Computed values

Calculations on InGa3O6 (P-1) with r2SCAN meta-GGA yield an average on-site IFC (In) of 299 N/m, an average on-site IFC (Ga) of 324 N/m and an average on-site IFC (O) of 244 N/m. With r2SCAN+rVV10, we obtain for Rb4OBr2 (I4/mmm) an average on-site IFC (Rb) of 32 N/m, an average on-site IFC (O) of 70 N/m and an average on-site IFC (Br) of 19 N/m.